[r2SCAN+rVV10] substrate-free (100) slab of 6 cation planes cut from body-centered tetragonal AlN (space group P42/mnm), indexed on a 5.3 × 5.3 × 3.1 Å cell, 2×1 cell, with 2 HF taken up on each face per 33 Å² cell (remark: not checked against measurements): surface stress along the cell's 6.19 Å edge (positive if tensile) = 0.30 N/m, surface stress perpendicular to the cell's 6.19 Å edge (positive if tensile) = 2.20 N/m, magnitude of the shear surface stress along the cell's 6.19 Å edge = 0.00 N/m